{"compound": "NH3 adsorbed on GaN(10-10), with one F on each top Ga and one H on each top N", "system": "coverage 1.01 per nm², intact", "method": "HSE06-D3//r2SCAN+rVV10", "remark": "not checked against measurements", "adsorption energy (negative if bound) [eV]": -0.70}
{"compound": "cubic indium oxide", "system": "In vacancy (V_In), charge +1, spin 1, on the In site with 6 O at a mean 2.19 Å, about C1 symmetry, nucleus: In with 6 O at 2.07 to 2.29 Å, 2.29 Å from the atom with the most spin", "method": "PBEsol on HSE06 geometries", "remark": "a lower, rearranged state exists; the state is in doubt; the sign means little, as η is near 1", "quadrupole coupling eQVzz/h of ¹¹⁵In [MHz]": 144}
{"compound": "an adlayer of atomic N on Ru(10-11)", "system": "0.93 nm² cell", "method": "RPBE//rev-vdW-DF2", "mean formation energy per adsorbate (1.1 per nm², against N2(g)) [eV]": -0.70, "mean formation energy per adsorbate (4.3 per nm², against N2(g)) [eV]": -0.57, "mean formation energy per adsorbate (7.6 per nm², against N2(g)) [eV]": -0.36, "mean formation energy per adsorbate (8.6 per nm², against N2(g)) [eV]": -0.30, "mean formation energy per adsorbate (9.7 per nm², against N2(g)) [eV]": -0.15, "mean formation energy per adsorbate (11.9 per nm², against N2(g)) [eV]": 0.17}
{"compound": "amorphous InGaZnO4 of low density (4.75 g/cm³)", "system": "O atom (neighbours Ga at 1.86 Å (which has 3 O), Zn at 1.88 Å (4 O), In at 2.23 Å (6 O), Zn at 2.31 Å (5 O); 2.87 Å from the defect) at interstitial H (charge -1; as H on metal; nearest metals Ga at 1.6 Å, Zn at 2.4 Å, Ga at 3.3 Å, Zn at 3.4 Å and Zn at 3.5 Å)", "method": "HSE06 on r2SCAN geometries", "remark": "such values missed their lab check; a learned potential made the glass; usually not the lowest form at this charge", "quadrupole coupling C_Q of ¹⁷O [MHz]": 3.91, "field-gradient asymmetry η": 0.37}
{"compound": "interstitial H near the interface of amorphous ZrO2 on amorphous Al2O3", "system": "2.8 Å into the amorphous ZrO2 from interface 1, bonded to 1 O at charge +1, bonded to 2 Zr at charge -1", "method": "HSE", "remark": "one site in one model; its depth differs with its charge; this method missed its lab check; includes rebonding", "mass-weighted displacement ΔQ between the charge states (+1/-1) [amu^½ Å]": 9.5}
{"compound": "H₂O₂-mediated oxidation of the SiGe model compound GeH(SiH₃)F–H at the Ge–H bond in water", "system": "3 additional explicit water molecules, 1 M etchant, stepwise oxidation", "method": "ωB97M-V/C-PCM//B3LYP-D4", "remark": "this method missed its lab check", "Gibbs energy of the reactant complex relative to the separated reactants (25 °C) [kJ/mol]": 23.0, "Gibbs energy of the intermediate relative to the separated reactants (adduct, 25 °C) [kJ/mol]": 73.0, "Gibbs energy of the product complex relative to the separated reactants (25 °C) [kJ/mol]": -358.1}
{"compound": "amorphous indium gallium zinc oxide (In:Ga:Zn = 2:1:2 in atomic ratio) with interstitial oxygen", "system": "at a site where it rests at charge 0 as a peroxide ion, with O bonded to Zn at 1.99 Å, Zn at 2.05 Å, and O bonded to Ga at 2.10 Å, In at 2.24 Å, Zn at 2.25 Å", "method": "HISS", "remark": "a learned potential made the glass; not checked against measurements, and a related check on crystals missed; one site in one model", "transition level below conduction band (0/-2) [eV]": 1.04, "transition level above valence band (0/-2) [eV]": 2.10}
{"compound": "acid-hydrolytic rupture of the Si–N linkage of Si(NHSiH₃)₂F-NHSiH₃ (a molecular model of silicon nitride) by H₃O⁺ in aqueous media", "system": "microsolvated by 3 extra waters, 1 mol/L etchant, associative route", "method": "LC-ωPBE-D3(BJ)/SMD//B3LYP-D4", "remark": "this method missed its lab check; ωB97M-V's Si-N barriers are far below those from measured etch rates", "Gibbs energy barrier at 25 °C (largest rise from the reactants or any minimum reached first) [kJ/mol]": 50.2, "log10 of the Eyring rate per bond in s⁻¹ (25 °C, 1 mol/L of etchant)": 4.0}
{"compound": "ZrO₂(1̄11) (monoclinic, hydroxylated, bridging OH at 4.5 nm⁻²)", "system": "surface Zr atom (bonded to 6 O, and to N of the adsorbate; 1.5 Å below the adsorbate-free surface's top heavy atom; one of 2 alike) beside the adsorbed product of the step O-H* + ZrCp(NMe2)3 → O-Zr(C5H5)(NMe2)2* + HNMe2, adsorbate coverage of 0.75 per nm²", "method": "PBEsol ΔSCF on r2SCAN+rVV10 geometries", "remark": "its lab check passed, but had no case like this; its calibration, in a metal, may not carry over; the product may have lower forms; less sure for a transition metal in a compound", "core-level Zr 3d5/2 binding energy (from the vacuum level of the adsorbate-free surface, calibrated to one measured line) [eV]": 185.73}
{"compound": "the gas-phase ion-pair formation e⁻ + Si(allyl)Cl3 → Si(allyl)Cl2⁺ + Cl⁻ + e⁻", "method": "ωB97M-V//ωB97X-D3(BJ)", "remark": "not checked against measurements", "thermochemical threshold energy at 0 K [eV]": 8.13}
{"compound": "gaseous SbOCl3", "system": "name: trichlorooxoantimony", "method": "ωB97M-V without VV10//ωB97X-D3(BJ)", "dipole moment [D]": 2.63}
{"compound": "monoclinic (P21/c) ZrO2 with Lu on 6.25% of the cation sites and compensating vacancies on 1.56% of the O sites", "system": "clamped to the polar phase's (001) plane at 0% biaxial strain, in its own lowest orientation, one quasi-random Zr30Lu2O63 cell", "method": "r2SCAN+rVV10", "density [g/cm³]": 6.071, "effective polar phonon frequency [cm-1]": 347}
{"compound": "gas-phase dissociative ionization e⁻ + InMe3(OMe2) → InMe2(OMe2)⁺ + CH3 + 2 e⁻", "method": "ωB97M-V//ωB97X-D3(BJ)", "remark": "not checked against measurements", "thermochemical threshold energy at 0 K [eV]": 7.86}
{"compound": "bare Si(100), with buckled dimers (p(2×2))", "system": "surface Si atom (bonded to 3 Si, and to C of the adsorbate; 0.4 Å below the adsorbate-free surface's top heavy atom; one of 4 alike) beside intact adsorbed pyrrole, coverage 0.85 per nm²", "method": "r2SCAN ΔSCF on r2SCAN+rVV10 geometries", "core-level Si 2p3/2 binding energy (from the vacuum level of the adsorbate-free surface, calibrated to one measured line) [eV]": 104.16, "core-level Si 2p3/2 binding-energy shift (relative to the substrate's own line) [eV]": -0.09, "initial-state part of the Si 2p3/2 shift (relative to the substrate's own line) [eV]": -0.17, "final-state (screening) part of the Si 2p3/2 shift (relative to the substrate's own line) [eV]": 0.08}
{"compound": "amorphous mixed oxide of indium, gallium and zinc in the atomic proportions 4:2:3", "system": "O atom (neighbours Zn at 1.87 Å (which has 3 O), In at 2.08 Å (4 O), In at 2.17 Å (6 O); 2.66 Å from the defect) at an O vacancy (charge +1; the missing O was bonded to 2 In and 2 Zn; nearest metals In at 1.9 Å, Zn at 2.2 Å, In at 2.3 Å, Zn at 2.6 Å and In at 3.4 Å)", "method": "r²SCAN", "remark": "not checked against measurements; a learned potential made the glass; this form is never the stable one in HSE06", "isotropic ¹⁷O hyperfine coupling [MHz]": -41.0, "principal ¹⁷O hyperfine value (smallest in size) [MHz]": -29.8, "principal ¹⁷O hyperfine value (middle in size) [MHz]": -29.9, "principal ¹⁷O hyperfine value (largest in size) [MHz]": -63.5}
{"compound": "orthorhombic dinickel silicide (Ni₂Si)", "space_group": "No. 62", "system": "Si vacancy (V_Si)", "method": "r²SCAN", "relaxation volume (144-site supercell) [Å³]": -5.9}
{"compound": "TiAl", "space_group": "P4/mmm", "system": "O migration by the interstitial mechanism, in the fastest direction, nearly isotropic, under 1 bar of O2, as if the solution stayed dilute and no compound formed", "method": "RPBE + harmonic transition-state theory on rescaled r2SCAN geometries and vibrations", "remark": "not checked against measurements; run without spin, though r2SCAN would give the crystal moments; a lower path may have been missed; reaching this path from the most stable site may cost more; beyond the dilute limit, so only a formal value", "log10 of the permeability in atoms/(m s) (100 °C)": 42.8, "log10 of the permeability in atoms/(m s) (400 °C)": 31.8, "log10 of the permeability in atoms/(m s) (800 °C)": 26.9}
{"compound": "surface reaction cyclo[CCHCH₂CHCHCHCH₂CH](ads) → cyclo[CCCH₂CHCHCHCH₂CH](ads) + H(ads) on Rh(111)", "method": "r2SCAN+rVV10//rev-vdW-DF2", "remark": "the same calculation in rev-vdW-DF2 missed its lab check; the slab's lower magnetic state isn't used", "activation barrier from the adsorbed reactant [eV]": 0.46}
{"compound": "AuCu3-type LaPd₃", "system": "after r2SCAN structural relaxation", "method": "r2SCAN+SOC + Boltzmann transport with a constant mean free path", "remark": "the same calculation in r2SCAN missed its lab check", "ordinary weak-field Hall coefficient at 295 K (negative if electron-like) [×10⁻¹⁰ m³/C]": 1.18}
{"compound": "*Nb(CH₃)₃Cl → *Nb(CH₃)₃ + *Cl on NbSi₂(101̄2) (Si-terminated)", "method": "rev-vdW-DF2", "remark": "this method puts whole depositions too far uphill; the surface itself rearranges", "reaction energy (each species adsorbed separately) [eV]": -0.47}
{"compound": "gaseous SeHBr", "system": "name: bromohydridoselenium", "method": "binary-encounter-Bethe (BEB) theory on Hartree-Fock orbitals with an ωB97M-V threshold", "remark": "not checked against measurements", "electron-impact ionization rate coefficient (Maxwellian electrons, kT = 2 eV) [m³/s]": 3.6e-16, "electron-impact ionization rate coefficient (Maxwellian electrons, kT = 3 eV) [m³/s]": 2.6e-15, "electron-impact ionization rate coefficient (Maxwellian electrons, kT = 5 eV) [m³/s]": 1.6e-14, "electron-impact ionization rate coefficient (Maxwellian electrons, kT = 10 eV) [m³/s]": 7.1e-14}
{"compound": "(O₂)_i in amorphous In–Ga–Zn–O (In:Ga:Zn = 2:1:1)", "system": "cavity-adjacent site, triplet η¹-O₂ on Zn when q = 0, r(Zn–O) = 2.43 Å, terminal O not metal-coordinated, EC − EF = 0, relative to O₂(g)", "method": "HSE", "remark": "a learned potential made the glass; not checked against measurements, and a related check on crystals missed; without dispersion; one site in one model", "formation energy (charge 0) [eV]": 0.47, "formation energy (charge -1) [eV]": 0.36, "formation energy (charge -2) [eV]": -0.48}
{"compound": "gallium antimonide-I", "system": "C substituting for Sb (C_Sb), atoms exchanged with reservoirs of the pure elements", "method": "r2SCAN+rVV10 with HSE06 band edges", "remark": "an unsure finite-size correction; not checked against measurements", "formation energy with Fermi level in mid gap [eV]": 2.49, "most stable charge with Fermi level in mid gap [e]": -1}
{"compound": "wurtzite-structure AlN containing 8.33 at.% gallium and 8.33 at.% lutetium relative to total cations", "system": "zero stress, single Al₄₀Ga₄Lu₄N₄₈ SQS, monodomain state", "method": "r2SCAN+rVV10", "remark": "not checked against measurements", "piezoelectric constant e33 [C/m²]": 1.55, "piezoelectric constant e31 [C/m²]": -0.59, "piezoelectric constant e15 [C/m²]": -0.33, "piezoelectric constant e31,f of a clamped film [C/m²]": -1.11}
{"compound": "oxidative addition reaction [Rh(acac)] + CH₃OH → [RhH(CH₃O)(acac)] in the gas phase", "system": "acac: acetylacetonate", "method": "PW6B95-D3(BJ)//ωB97X-D3(BJ)", "remark": "the same calculation in ωB97M-V missed its lab check on transition metals' reaction enthalpies; a ground state's spin is unsure", "reaction enthalpy at 298 K [kJ/mol]": -99.7}
{"compound": "quartz (silica)", "space_group": "No. 154", "system": "N substituting for O (N_O), total spin moment of 1 μB in the 0 charge state and 0 μB in the -1 charge state", "method": "r²SCAN", "remark": "such values missed their lab check", "relaxation energy (charge 0, from the geometry of charge -1) [eV]": 1.23, "Huang Rhys factor (charge 0, from the geometry of charge -1)": 20, "effective phonon energy (charge 0, along the 0/-1 configuration coordinate) [meV]": 50, "relaxation energy (charge -1, from the geometry of charge 0) [eV]": 1.30, "Huang Rhys factor (charge -1, from the geometry of charge 0)": 20, "effective phonon energy (charge -1, along the 0/-1 configuration coordinate) [meV]": 56}
{"compound": "ionizing electron–Mo(CO)₂(N₂) collision in the gas phase that yields the Mo(CO)(N₂) cation, a neutral CO fragment and 2 free electrons", "method": "ωB97M-V//ωB97X-D3(BJ)", "remark": "not checked against measurements", "thermochemical threshold energy at 0 K [eV]": 8.10}
{"compound": "amorphous In-Ga-Zn oxide (In:Ga:Zn = 3:1:1)", "system": "O atom (neighbours Zn at 1.91 Å (which has 4 O), In at 2.02 Å (6 O), In at 2.03 Å (6 O)), defect-free, quenched sample 1, 1 eV broadening, energy scale calibrated to ZnO's measured peak", "method": "r2SCAN with half a core hole", "remark": "not checked against measurements; a learned potential made the glass", "peak cross-section of the O K-edge absorption (1st of 4 peaks) [Mb]": 0.96, "peak cross-section of the O K-edge absorption (2nd of 4 peaks) [Mb]": 0.85, "peak cross-section of the O K-edge absorption (3rd of 4 peaks) [Mb]": 0.70, "peak cross-section of the O K-edge absorption (4th of 4 peaks) [Mb]": 0.48}
{"compound": "bare W(110)", "system": "reaction HfCl4 → HfCl3* + Cl* at a full inhibitor layer of acetylacetone (enol) (bound by Hacac → C5H7O2* + ½ H2; 2.7 per nm²), less one molecule per cell,, 1.48 nm² cell", "method": "optB88-vdW//r2SCAN+rVV10", "remark": "not checked against measurements", "transition-state energy (relative to the separated reactants) [eV]": -2.47, "activation barrier (from the adsorbed state) [eV]": 0.13, "shift of the transition-state energy by the inhibitor (inhibited less uninhibited surface, each at its best site) [eV]": -0.03, "reaction energy (from the separated reactants to the adsorbed products) [eV]": -2.50}
{"compound": "NO* → N* + O* on Al/Co-terminated CoAl(110)", "method": "harmonic transition-state theory on r2SCAN+rVV10//rev-vdW-DF2", "remark": "the same calculation in rev-vdW-DF2 missed its lab check on barriers; the slab's lower magnetic state isn't used", "log10 of the forward rate constant in s⁻¹ (200 °C)": 10.0, "log10 of the forward rate constant in s⁻¹ (300 °C)": 10.4, "log10 of the forward rate constant in s⁻¹ (400 °C)": 10.7, "log10 of the backward rate constant in s⁻¹ (300 °C, per site at unit coverages)": -11.3}
{"compound": "uncoated TiN(100) substrate", "system": "ordered monolayer of the phosphonic acid C4H11O3P (R-PO(OH)2 → RPO3* + H2, R = butyl), surface density 4.48 molecules per nm², 2 in each cell", "method": "rev-vdW-DF2", "remark": "this kind of calculation missed its lab check; such tilts were far too large", "mean tilt of the tails from the surface normal [degrees]": 41.5}
{"compound": "CdS", "space_group": "P63mc", "system": "I2 stacking fault on (0001), under 2% tensile biaxial strain in the plane", "method": "LDA on r2SCAN geometries", "remark": "not checked against measurements", "fault energy [mJ/m²]": 8.8}